Computed values

[DFT-r2SCAN] O4 Ti1 W1 in Pnc2, #30, neutral missing O atom (next to 1 Ti and 2 W), 24-atom supercell, referenced to the pure elements (remark: doubtful: it includes the strain energy of another functional's geometry): E_f = 5.17 eV
[PET-OMat-S (machine-learned potential)] Ta4ZnSiC2 in P-6m2, neutral Ta interstitial, 32-atom cell, from the pure elements: E_f = 0.62 eV
[DFT-PBEsol] ZrSiO in P4/nmm, neutral O vacancy, 24-atom cell, from the pure elements: E_f = 5.18 eV
[PBEsol+D3(BJ)] ordered CdS₀.₅Se₀.₅ in P3m1, #156, neutral missing Cd atom (next to 3 S and 1 Se), 36-atom supercell, referenced to the pure elements (remark: doubtful: it includes the strain energy of another functional's geometry): E_f = 3.82 eV
[DFT-PBEsol] InGaAlAs3 in P3m1, neutral Al vacancy, 24-atom cell, from the pure elements: E_f = 3.44 eV
[DFT-PBE] Ga2 Li1 Pd1 in Fm-3m, #225, neutral missing Pd atom, 32-atom supercell, referenced to the pure elements (remark: doubtful: it includes the strain energy of another functional's geometry): E_f = 2.09 eV
[MACE-MPA-0 (machine-learned potential)] Al1 Ga2 In3 N6 in P3m1, #156, neutral missing N atom (site 2 of 6), 36-atom supercell, referenced to the pure elements: E_f = 0.54 eV
[SevenNet-0 (machine-learned potential)] Mg3HgO4 in Cmmm, neutral Hg-on-Mg antisite (site 1 of 2), 32-atom cell, from the pure elements: E_f = 4.96 eV
[DFT-PBE] copper, neutral H interstitial, 27-atom supercell, referenced to the pure elements (remark: doubtful: it includes the strain energy of another functional's geometry): E_f = 0.67 eV
[DFT-PBEsol] tetragonal PTO in P4mm, #99, neutral H interstitial, 30-atom supercell, referenced to the pure elements: E_f = 1.23 eV
[PBE+D3] ordered In₀.₆Ga₀.₄P₀.₂As₀.₈ in Cm, #8, neutral missing As atom (next to 3 Ga and 1 In), 30-atom supercell, referenced to the pure elements (remark: doubtful: it includes the strain energy of another functional's geometry): E_f = 2.72 eV
[DFT (LDA)] ordered Mg₀.₈Zn₀.₂O in R-3m, #166, neutral missing Mg atom (site 1 of 2), 40-atom supercell, referenced to the pure elements (remark: doubtful: it includes the strain energy of another functional's geometry): E_f = 8.59 eV
[DFT-PBE] Cu2GeSe3 in Cc, neutral Cu-on-Ge antisite, 36-atom cell, from the pure elements: E_f = 0.28 eV
[PET-OMat-S (machine-learned potential)] Cu2InAlSe4 in P-3m1, neutral Al vacancy, 32-atom cell, from the pure elements: E_f = 3.45 eV
[DFT-PBEsol] InGa3P3As in P1, neutral In interstitial, 32-atom cell, from the pure elements: E_f = 4.05 eV
[DFT-PBE] ordered Sn₀.₃Ge₀.₃Si₀.₄ in Cm, #8, neutral antisite Si on the Ge sublattice (next to 1 Ge and 3 Si), 30-atom supercell, referenced to the pure elements (remark: doubtful): E_f = 0.13 eV
[DFT-PBE] ordered TiNCl₀.₅Br₀.₅, neutral antisite Br on the Cl sublattice in a sheet, 24-atom supercell, referenced to the pure elements: E_f = 0.36 eV
[PET-OMat-S (machine-learned potential)] ordered Sn₀.₅Si₀.₅C in P3m1, #156, neutral missing C atom (site 1 of 6), 36-atom supercell, referenced to the pure elements: E_f = 2.46 eV
[AM05] alpha-LiAlO2 in R-3m, neutral Al-on-Li antisite, 64-atom cell, from the pure elements (remark: doubtful: it includes the strain energy of another functional's geometry): E_f = 6.28 eV
[DFT (LDA)] AuBe5-type ZrNi₅ in F-43m, #216, neutral missing Ni atom (16-fold site), Zr-rich case, periodic cell with 24 atoms (remark: doubtful: it includes the strain energy of another functional's geometry): E_f = 1.19 eV
[DFT (LDA)] ordered InP₀.₂As₀.₈ in Cm, #8, neutral missing In atom (site 2 of 5), 30-atom supercell, referenced to the pure elements (remark: doubtful: it includes the strain energy of another functional's geometry): E_f = 3.60 eV
[DFT-PBEsol] TaB in Fm-3m, neutral B vacancy, 32-atom cell, Ta-rich: E_f = 0.24 eV
[MACE-MPA-0+D3(BJ) (machine-learned potential)] Hf2ZrTiS8, neutral S vacancy (next to 2 Hf and 1 Ti) in a sheet, 36-atom cell, from the pure elements: E_f = 2.45 eV
[PET-OMAD-S (machine-learned potential)] ordered SnS₁.₅Te₀.₅ in P3m1, #156, neutral antisite Sn on the S sublattice (site 2 of 3), 24-atom supercell, referenced to the pure elements (remark: doubtful: it includes the strain energy of another functional's geometry): E_f = 0.92 eV